Calculated properties

We ran r2SCAN+rVV10 on one triplet O2 molecule in Ta3N5 in non-crystalline form (at one cell's lowest site, centred 1.89 Å from the nearest atom of the undisturbed glass, closest contact O to N 2.27 Å) (remark: not checked against measurements; a learned potential made the glass; bonds of the glass change; the search can miss sites where the gas takes an electron or reacts; for the intact gas, which may also react with the glass; the gas is partly an ion, which semilocal DFT favours; some of the gas's spin passes to the glass) and found that its solution energy (from the free gas, negative if bound) is 0.67 eV and its zero-point correction to the solution energy is 0.06 eV.

We ran r2SCAN on a Fe_{N} center in Nb4N3 (I4/mmm) (the lowest of the inequivalent sites) (remark: not checked against measurements) and found that its solution energy (against bulk Fe and N2) is 6.04 eV.

We ran PBEsol on r2SCAN geometries on vanadium at an interstitial site in W2N (I4_1/amd) (remark: not checked against measurements; the host's order may not be its lowest) and found that its solution energy (against bulk V) is 5.85 eV.

When an Ta atom inserted into amorphous MoN (relaxed from the largest voids, mean over sites) is calculated with RPBE on r2SCAN geometries (remark: not checked against measurements; a learned potential made the glass; an estimate, as the glass settled further at some sites), the solution energy (against bulk Ta) is -0.90 eV.

We ran HSE06 on r2SCAN geometries on an La atom inserted into amorphous Ta3N5 (charge +3, Fermi level at mid-gap, mean over cells' lowest sites) (remark: not checked against measurements; a learned potential made the glass) and found that its solution energy (against a free La atom) is -10.42 eV.

We ran PBEsol on r2SCAN geometries on a Cr_{Si} center in IrSi (Pnma) (remark: not checked against measurements) and found that its solution energy (against bulk Cr and bulk Si) is 2.81 eV.

When an extra In atom in amorphous Ti35Al15N50 (relaxed from the largest voids, mean over sites) is calculated with RPBE on r2SCAN geometries (remark: not checked against measurements; a learned potential made the glass), the solution energy (against bulk In) is 2.53 eV.

When interstitial Au in TiB2 (P6/mmm) is calculated with RPBE on r2SCAN geometries (remark: not checked against measurements; may not be converged with the cell's size; it pushes an atom of B off its site), the solution energy (against bulk Au) is 11.05 eV.

When a Sn_{i} center in ZrSi2 (Cmcm) is calculated with RPBE on r2SCAN geometries (remark: not checked against measurements; it pushes an atom of Si off its site), the solution energy (against bulk Sn) is 3.84 eV.

When a Fe_{Si} center in RhSi (Pnma) (rich limits set by the pure elements or spontaneous vacancies, ignoring other compounds) is calculated with PBEsol on r2SCAN geometries (remark: not checked against measurements), the solution energy (Rh-rich, Fe from bulk Fe) is 1.28 eV and the solution energy (Si-rich, Fe from bulk Fe) is 3.05 eV.

We ran RPBE on r2SCAN geometries on an Ir_{Mo} center in Mo3Si (Pm-3n) (rich limits set by the pure elements or spontaneous vacancies, ignoring other compounds) (remark: not checked against measurements) and found that its solution energy (Mo-rich, Ir from bulk Ir) is 0.81 eV and its solution energy (Si-rich, Ir from bulk Ir) is 0.40 eV.

When a Sn_{N} center in TaN (P-6m2) is calculated with PBEsol on r2SCAN geometries (remark: not checked against measurements; may not be converged with the cell's size), the solution energy (against bulk Sn and N2) is 12.19 eV.

When a Zr_{Al} center in Al2Au (Fm-3m) (rich limits set by the pure elements or spontaneous vacancies, ignoring other compounds) is calculated with optB86b-vdW on r2SCAN geometries (remark: not checked against measurements), the solution energy (Au-rich, Zr from bulk Zr) is 0.02 eV and the solution energy (Al-rich, Zr from bulk Zr) is 0.68 eV.

We ran PBEsol on r2SCAN geometries on an extra Y atom in amorphous Si2N2O (charge +3, Fermi level at mid-gap, mean over cells' lowest sites) (remark: not checked against measurements; a learned potential made the glass; the guest binds to a flaw of the glass in some cells; this method may prefer other sites) and found that its solution energy (against bulk Y) is -0.06 eV and its solution energy (against a free Y atom) is -4.67 eV.

When one He atom in Y2Si2O7 in non-crystalline form (at one cell's lowest site, centred 2.54 Å from the nearest atom of the undisturbed glass, closest contact He to Y 2.54 Å) is calculated with PBE0-D3(BJ) on r2SCAN+rVV10 geometries (remark: not checked against measurements; a learned potential made the glass), the solution energy (from the free gas, negative if bound) is 0.03 eV.

We ran r2SCAN on an In_{Zr} center in ZrB2 (P6/mmm) (rich limits set by the pure elements or spontaneous vacancies, ignoring other compounds) (remark: not checked against measurements; may not be converged with the cell's size) and found that its solution energy (Zr-rich, In from bulk In) is 5.68 eV and its solution energy (B-rich, In from bulk In) is 2.48 eV.